Simulation summary

Crystal & Space group & Case & Method & γ_surf [J m-2] \\
\hline
Ga₂AlPAs₂ & P3m1, #156 & (11-20)-oriented surface, 8.0 Å thick film & PBE & 0.64 \\